DFT results

Calculations on the protonolysis reaction CoCl2(g) + N2H4(g) → Co(NH2NH)Cl(g) + HCl(g) with collision-limit rate theory on ωB97M-V//ωB97X-D3(BJ) (remark: this method missed its lab check on rates; no saddle was found, and the real rate may be far lower; the pair may be trapped as a complex) yield a log10 of an upper bound on the rate constant in cm³ molecule⁻¹ s⁻¹ (100 °C, high-pressure limit) of -18.3, a log10 of an upper bound on the rate constant in cm³ molecule⁻¹ s⁻¹ (200 °C, high-pressure limit) of -16.3, a log10 of an upper bound on the rate constant in cm³ molecule⁻¹ s⁻¹ (300 °C, high-pressure limit) of -14.9 and a log10 of an upper bound on the rate constant in cm³ molecule⁻¹ s⁻¹ (400 °C, high-pressure limit) of -13.9. With collision theory for hard spheres 5 Å across, we obtain for the gas-phase abstraction Ni(dmap)2 + OH → Ni(CH3N(CH3)CHCH(CH3)O)(dmap) + H2O (dmap: 1-dimethylamino-2-propoxide) (remark: not checked against measurements; no saddle was found, and the real rate may be far lower) a log10 of an upper bound on the rate constant in cm³ molecule⁻¹ s⁻¹ (100 °C, high-pressure limit) of -9.3, a log10 of an upper bound on the rate constant in cm³ molecule⁻¹ s⁻¹ (200 °C, high-pressure limit) of -9.2, a log10 of an upper bound on the rate constant in cm³ molecule⁻¹ s⁻¹ (300 °C, high-pressure limit) of -9.2 and a log10 of an upper bound on the rate constant in cm³ molecule⁻¹ s⁻¹ (400 °C, high-pressure limit) of -9.1. With collision theory for hard spheres 5 Å across, we obtain for the gas-phase insertion reaction of SiH2 with NbI5 giving Nb(SiH2I)I4 (remark: not checked against measurements; no saddle was found, and the real rate may be far lower; may be far slower at low pressure) a log10 of an upper bound on the rate constant in cm³ molecule⁻¹ s⁻¹ (100 °C, high-pressure limit) of -9.4, a log10 of an upper bound on the rate constant in cm³ molecule⁻¹ s⁻¹ (200 °C, high-pressure limit) of -9.3, a log10 of an upper bound on the rate constant in cm³ molecule⁻¹ s⁻¹ (300 °C, high-pressure limit) of -9.3 and a log10 of an upper bound on the rate constant in cm³ molecule⁻¹ s⁻¹ (400 °C, high-pressure limit) of -9.3. Calculations on the protonolysis reaction ScCl3(g) + CH3OH(g) → Sc(CH3O)Cl2(g) + HCl(g) with collision-limit rate theory on r2SCAN-D4//ωB97X-D3(BJ) (remark: the same calculation in ωB97M-V missed its lab check on rates; no saddle was found, and the real rate may be far lower; the pair may be trapped as a complex) yield a log10 of an upper bound on the rate constant in cm³ molecule⁻¹ s⁻¹ (100 °C, high-pressure limit) of -10.5, a log10 of an upper bound on the rate constant in cm³ molecule⁻¹ s⁻¹ (200 °C, high-pressure limit) of -10.2, a log10 of an upper bound on the rate constant in cm³ molecule⁻¹ s⁻¹ (300 °C, high-pressure limit) of -10.0 and a log10 of an upper bound on the rate constant in cm³ molecule⁻¹ s⁻¹ (400 °C, high-pressure limit) of -9.9. Calculations on the protolytic cleavage of a ligand from ScCl3 by (CH3)2NNH2 yielding Sc(CH3N(CH3)NH)Cl2 and HCl in the gas phase with collision-limit rate theory on PW6B95-D3(BJ)//ωB97X-D3(BJ) (remark: the same calculation in ωB97M-V missed its lab check on rates; no saddle was found, and the real rate may be far lower; the pair may be trapped as a complex) yield a log10 of an upper bound on the rate constant in cm³ molecule⁻¹ s⁻¹ (100 °C, high-pressure limit) of -12.4, a log10 of an upper bound on the rate constant in cm³ molecule⁻¹ s⁻¹ (200 °C, high-pressure limit) of -12.0, a log10 of an upper bound on the rate constant in cm³ molecule⁻¹ s⁻¹ (300 °C, high-pressure limit) of -11.7 and a log10 of an upper bound on the rate constant in cm³ molecule⁻¹ s⁻¹ (400 °C, high-pressure limit) of -11.5. With collision-limit rate theory on r2SCAN-D4//ωB97X-D3(BJ), we obtain for the gas-phase protolysis Rh(C2H4)2(acac) + CH3OH → Rh(C2H4)2(CH3O) + Hacac (Hacac: acetylacetone (enol), acac: acetylacetonate) (remark: the same calculation in ωB97M-V missed its lab check on rates; no saddle was found, and the real rate may be far lower) a log10 of an upper bound on the rate constant in cm³ molecule⁻¹ s⁻¹ (100 °C, high-pressure limit) of -25.0, a log10 of an upper bound on the rate constant in cm³ molecule⁻¹ s⁻¹ (200 °C, high-pressure limit) of -21.3, a log10 of an upper bound on the rate constant in cm³ molecule⁻¹ s⁻¹ (300 °C, high-pressure limit) of -18.8 and a log10 of an upper bound on the rate constant in cm³ molecule⁻¹ s⁻¹ (400 °C, high-pressure limit) of -17.1. With collision-limit rate theory on r2SCAN-D4//ωB97X-D3(BJ), we obtain for the gas-phase ligand substitution of RhCl(CO)2 with SiH3N(CH3)2, giving Rh(N(CH3)2)(CO)2 and releasing SiH3Cl (remark: not checked against measurements; no saddle was found, and the real rate may be far lower; the pair may be trapped as a complex) a log10 of an upper bound on the rate constant in cm³ molecule⁻¹ s⁻¹ (100 °C, high-pressure limit) of -11.6, a log10 of an upper bound on the rate constant in cm³ molecule⁻¹ s⁻¹ (200 °C, high-pressure limit) of -11.4, a log10 of an upper bound on the rate constant in cm³ molecule⁻¹ s⁻¹ (300 °C, high-pressure limit) of -11.2 and a log10 of an upper bound on the rate constant in cm³ molecule⁻¹ s⁻¹ (400 °C, high-pressure limit) of -11.1. With collision-limit rate theory on r2SCAN-D4//ωB97X-D3(BJ), we obtain for the protolytic cleavage of a ligand from AlCl3 by (CH3)2NNH2 yielding Al(CH3N(CH3)NH)Cl2 and HCl in the gas phase (remark: the same calculation in ωB97M-V missed its lab check on rates; no saddle was found, and the real rate may be far lower; the pair may be trapped as a complex) a log10 of an upper bound on the rate constant in cm³ molecule⁻¹ s⁻¹ (100 °C, high-pressure limit) of -14.5, a log10 of an upper bound on the rate constant in cm³ molecule⁻¹ s⁻¹ (200 °C, high-pressure limit) of -13.7, a log10 of an upper bound on the rate constant in cm³ molecule⁻¹ s⁻¹ (300 °C, high-pressure limit) of -13.0 and a log10 of an upper bound on the rate constant in cm³ molecule⁻¹ s⁻¹ (400 °C, high-pressure limit) of -12.6.